Cu₃Pd₃Li₂ (space group Pmmm) was studied in r²SCAN, where its K_0 equals 125 GPa. Within r2SCAN+rVV10, Pd₃S₈ (space group R3̄) is found to have a K_0 of 80 GPa. Experimentally, HfO2 (Pnma) has a bulk modulus of 340 GPa (PbCl2 type). cotunnite HfO2 (space group Pnma) was studied in r²SCAN, where its K_0 equals 251 GPa. Li2ZrN2 (space group P-3m1) was studied in r²SCAN, where its K_0 equals 143 GPa. anti-Th3P4-type Bi₃La₄ was studied in r²SCAN, where its K_0 equals 51 GPa. AgMn₆P₇O₂₄ (space group P2₁/m) was studied in r2SCAN+U, where its K_0 equals 96 GPa. Within r²SCAN, Ga₂Ir₂Ca₃ (space group Pbcm) is found to have a K_0 of 70 GPa. Within r²SCAN, RuSi₁₅C₁₆ (space group Cm) is found to have a K_0 of 226 GPa. Within r²SCAN, Mg₂BaO₃ (space group P3̄m1) is found to have a K_0 of 116 GPa. Within r²SCAN, LaY5Ag4 (space group P4/mmm) is found to have a K_0 of 55 GPa. Pd₇Ho₃Si₄ (space group C2/m) was studied in r²SCAN, where its K_0 equals 142 GPa. Within r2SCAN+rVV10, TiYP (space group P4/nmm) is found to have a K_0 of 109 GPa. Within r²SCAN, Hf9W4Ni (space group P63/mmc) is found to have a K_0 of 154 GPa. CuNi₂Ti (space group Pmmn) was studied in r2SCAN+rVV10, where its K_0 equals 200 GPa. Within r²SCAN, Zr3SnC (space group Cmcm) is found to have a K_0 of 133 GPa. Within r2SCAN+rVV10, In₂Mg₂Te₅ (space group C2) is found to have a K_0 of 27 GPa.